Simulation summary

formula & space group & system & method & remark & result & experiment \\
\hline
rock salt LaS & - & - & GGA-PBEsol & - & N(E) within ~0.2 eV of E$_F$ 0.547 states/eV per atom; average electron speed at the Fermi level 7.217 10⁵ m/s; melting temperature T$_m$ 2628 K & melting point 2300 °C \\
VFe$_5$Sn$_2$Ge$_2$ & No. 8 & - & RPBE & doubtful & N(E) within ~0.2 eV of E$_F$ 0.538 states/eV per atom; spin polarisation near the Fermi level 14.55 %; max. atomic spin moment m$_s$ 2.295 μ_B & - \\
LiY3Pd2Cd2 & R-3m & - & GGA-PBE & - & N(E) within ~0.2 eV of E$_F$ 0.856 states/eV per atom & - \\
MnRh$_2$Lu & No. 225 & - & RPBE & - & N(E) within ~0.2 eV of E$_F$ 0.453 states/eV per atom; average electron speed at the Fermi level 3.253 10⁵ m/s; spin polarisation near the Fermi level 43.20 %; max. atomic spin moment m$_s$ 3.760 μ_B & - \\
WMoN$_2$ & No. 156 & - & DFT-LDA & - & N(E) within ~0.2 eV of E$_F$ 0.335 states/eV per atom & - \\
HfTaAlC & No. 164 & - & GGA-PBE & - & N(E) within ~0.2 eV of E$_F$ 0.308 states/eV per atom & - \\
ZrTe & P-6m2 & +1.5% biaxial strain in the (0001) plane, other dimensions held & DFT-LDA & doubtful & N(E) within ~0.2 eV of E$_F$ 0.165 states/eV per atom & - \\
VTiSi$_2$ & No. 65 & - & MS2 & - & N(E) within ~0.2 eV of E$_F$ 0.591 states/eV per atom; average electron speed at the Fermi level 3.665 10⁵ m/s & - \\
MnSiS3 & - & sheet & GGA-PBE & - & N(E) within ~0.2 eV of E$_F$ 0.417 states/eV per atom; spin polarisation near the Fermi level -45.54 %; max. atomic spin moment m$_s$ 2.424 μ_B & - \\
CaF2-type CoSi$_2$ & - & ε$_{biax}$ = -1% in the (001) plane & r²SCAN & - & N(E) within ~0.2 eV of E$_F$ 0.310 states/eV per atom; average electron speed at the Fermi level 8.154 10⁵ m/s & - \\
SnGe & F-43m & - & rSCAN & - & N(E) within ~0.2 eV of E$_F$ 0.025 states/eV per atom & - \\
TiMoS4 & P-6m2 & -0.75% uniaxial strain along [1-100] & LAK & doubtful: the average over energy may be far from the value at the Fermi level itself, and can even change the other way & N(E) within ~0.2 eV of E$_F$ 0.134 states/eV per atom & - \\
HfTi$_3$Si$_4$ & No. 6 & -4.5% strain applied along the [100] axis & WC & - & N(E) within ~0.2 eV of E$_F$ 0.272 states/eV per atom & - \\
Pd5RuGe3 & Amm2 & - & r2SCAN+rVV10 & - & N(E) within ~0.2 eV of E$_F$ 0.493 states/eV per atom & - \\
Heusler ZrCo$_2$Sn & No. 225 & - & DFT-LDA & doubtful: the smearing may have much effect on the result & N(E) within ~0.2 eV of E$_F$ 0.839 states/eV per atom; average electron speed at the Fermi level 2.150 10⁵ m/s; spin polarisation near the Fermi level -22.74 %; max. atomic spin moment m$_s$ 0.828 μ_B & - \\
ZrMoN$_2$ & No. 187 & - & rSCAN & - & N(E) within ~0.2 eV of E$_F$ 0.452 states/eV per atom; average electron speed at the Fermi level 2.741 10⁵ m/s & - \\